formula	space group	case	theory	remark	result	experiment
Ni2RhTa	Amm2, #38	neutral carbon in an interstitial position, 32-atom cell, from the pure elements	N12	doubtful: it includes the strain energy of another functional's geometry	formation energy 1.27 eV	-
Pd4Zr3Ge2Si2	C2/m, #12	neutral vacancy on the zirconium sublattice (6-fold site), 33-atom cell	r²SCAN	-	mean radial displacement of the defect's first coordination shell (positive outward) -0.035 Å; largest displacement of a host atom 0.057 Å	-
SnAsTe3	R3m	sheet, 1 layer	vdW-DF2	-	density of states within about 0.2 eV of the Fermi energy 0.528 states/eV per atom	-
Sn4GeSi3	R3m, #160	indium dopant on a tin site (site 1 of 4), 1 in 16	HSE06	-	density of states within about 0.4 eV of the Fermi energy 0.118 states/eV per atom	-
rhombohedral BaCeO3	R-3c	(11-20) surface, 6.2 Å film	HSE06	-	calculated direct band gap 4.169 eV	bulk BaCeO3 (perovskite, Pnma): band gap 3.2 eV
Bi2Sn2KRb	P3m1, #156	neutral vacancy on the tin sublattice (site 1 of 2), 24-atom cell	r²SCAN	-	calculated HOMO-LUMO energy gap ΔEHL 0.000 eV	-
Hf2TiTaN	P4/mmm	neutral Ta-on-Ti antisite, 30-atom cell, from the pure elements	PET-OMAD-S (machine-learned potential)	-	formation energy 0.46 eV	-
scheelite-type lutetium orthophosphate	-	neutral lithium in an interstitial position, 24-atom cell, from the pure elements	PBEsol	-	formation energy 2.81 eV	-
In2Hf4BN	P-3m1, #164	-	PET-MAD-S 1.6 (machine-learned potential)	-	enthalpy of formation -0.83 eV per atom	-
CsKSeF6	P312	neutral Cs interstitial, 27-atom cell, from the pure elements	MACE-MPA-0 (machine-learned potential)	-	formation energy -1.93 eV	-
Co2Ni4Al9	R3	-	PBEsol	-	atomic volume 13.4 Å³ per atom	-
SbAs3Te6	P21/m, #11	lead dopant on an antimony site, 1 in 4	r2SCAN+D3(BJ)	-	substitutional energy -0.34 eV	-
Pd6Ca2Ge3	P-62m, #189	-	PBEsol	-	lowest optical phonon frequency at Γ (imaginary shown as negative) 84.68 cm⁻¹	-
MoCu2Br6	R-3, #148	2D sheet, 1 layer	r2SCAN+rVV10	-	total magnetic moment per atom 0.22 μB/atom	-
Bi2LaLi2Na	C2/m, #12	neutral vacancy on the bismuth sublattice, 24-atom cell	HSE06	-	calculated widest gap in the density of states around EF 0.536 eV; calculated HOMO-LUMO energy gap ΔEHL 0.000 eV	-
In2Ni4Sr	I4/mcm, #140	-	SCAN+rVV10	-	density of states within about 0.4 eV of the Fermi energy 0.882 states/eV per atom	-
BiPbCsCl6	P312, #149	neutral native cesium interstitial, 27-atom cell	PBEsol	doubtful	total spin magnetic moment of the cell 0.247 μ_B; largest on-site spin moment 0.021 μ_B	-
ZrPtSe4	C2/m	sheet, 1 layer	HSEsol	-	calculated direct band gap 1.194 eV	-
Co4Zn4Pt	Cm, #8	-	PBEsol	-	mass per unit volume 10.56 g cm⁻³; mean nearest-neighbor separation 2.501 Å; unit-cell parameter a 10.91 Å; unit cell dimension b 3.639 Å; lattice constant c 7.697 Å; ∠(a, c) of the conventional cell 134.6 degrees	-
Li3ClI2	Imm2, #44	(100) face, 8.6 Å film	HSE12s	-	calculated VBM–CBM gap 5.50 eV	-
TaCs2Br6	P-3m1, #164	-	r2SCAN+SOC	-	enthalpy of formation -1.64 eV per atom	-
Zn4Cd2STe4Se	Cm, #8	-	PET-OMat-S (machine-learned potential)	-	enthalpy of formation -0.52 eV per atom	-
LaNb2Al4	I4/mmm	(100) surface, 14.0 Å film	r²SCAN	-	E_surf 1.60 J/m²	-
Sc4Rh2CuZn	R-3m	(10-10) surface, 3.9 Å film	SG4	doubtful: it includes the strain energy of another functional's geometry	E_surf 1.63 J/m²	-
SnRaF6	R-3, #148	neutral helium in an interstitial position, 24-atom cell, from the pure elements	r²SCAN	-	formation energy 0.84 eV	-
InAu3Sb2	I4/mmm, #139	(110) face, 8.4 Å film	r2SCAN+SOC	doubtful: it includes the strain energy of another functional's geometry	E_surf 0.43 J/m²	-
ZrAu2Ga	-	(110) film, about 9 Å thick, with Cu for the outermost Au	PBEsol	-	density of states within about 0.2 eV of the Fermi energy 0.593 states/eV per atom	-
Ni2Co2Fe	R-3m, #166	(10-11) face, 6.4 Å film	r²SCAN	-	density of states within about 0.2 eV of the Fermi energy 1.004 states/eV per atom; spin polarization ratio near the Fermi energy -71.03 %; largest on-site spin moment 3.116 μ_B	-
Cu8As	I4/mmm, #139	(100) face, 7.7 Å film	LDA	doubtful: it includes the strain energy of another functional's geometry	E_surf 2.08 J/m²	-
Zn6NiIrBa2	R-3m, #166	(11-20) face, 13.2 Å film	vdW-DF3-opt1	doubtful: it includes the strain energy of another functional's geometry	E_surf 1.06 J/m²	-
full-Heusler AuBa2Sb	-	(110) face, 5.7 Å film	PBEsol+D3	-	valence band maximum below the vacuum level 2.96 eV	-
Li2B2S5	Cmcm, #63	germanium dopant on a boron site, 1 in 8	PBEsol+D3(BJ)	doubtful: it includes the strain energy of another functional's geometry	substitutional energy 1.68 eV	-